At the r²SCAN-D4/SMD//B3LYP-D4 level, the aqueous NH3 + Hf(OH)3(OHf(OH)3) reaction that gives Hf(OH)3(NH2) + Hf(OH)4 (purely implicit solvation in pure water, undissociated molecules at 1 M) (remark: checked against only a few measurements) shows a ΔG of reaction (25 °C) of 79.5 kJ mol⁻¹.
At the ωB97M-V/SMD//B3LYP-D4 level, the aqueous reaction H2O2 + Si(OH)3(SbH2) → H2O + Si(OH)3(OSbH2) (undissociated molecules at 1 mol/L in pure water, no explicit solvent) (remark: checked against only a few measurements) shows a ΔG of reaction (25 °C) of -435.1 kJ mol⁻¹ and a ΔrE (electronic) of -450.1 kJ mol⁻¹.
At the r²SCAN-D4/SMD//B3LYP-D4 level, the reaction CH3COOH + SiF(NHSiH3)3 → SiF(NHSiH3)2(OC(O)(CH3)) + SiH3(NH2) in aqueous solution (purely implicit solvation in pure water, undissociated molecules at 1 M) (remark: checked against only a few measurements) shows a ΔG of reaction (25 °C) of -13.5 kJ mol⁻¹.
At the ωB97M-V/SMD//B3LYP-D4 level, the aqueous reaction Br2 + Al(OH)2(NH2)(H2O) → NH2Br + AlBr(OH)2(H2O) (undissociated molecules at 1 mol/L in pure water, no explicit solvent) (remark: checked against only a few measurements) shows a ΔG of reaction (25 °C) of 34.6 kJ mol⁻¹ and a ΔrE (electronic) of 39.6 kJ mol⁻¹.